Computed values

DFT (r2SCAN) run on monoclinic Nb₉Cr₄S₁₆ (C2) finished: mean atomic volume = 17.2 A^3/atom
DFT (r2SCAN) run on cubic CuNi₆Mn₄Ge₆ (Im3̄m) finished: mean atomic volume = 13.5 A^3/atom
DFT (r2SCAN) run on Sr23Si8XeO40 (P4) finished: crystallographic density Dx = 4.81 g cm⁻³, energy relative to the most stable decomposition products = 49 meV per atom, E_coh per atom = 5.77 eV per atom
DFT (r2SCAN) run on Mg7Ge9O24 (P1) finished: ΔHf = -2.22 eV per atom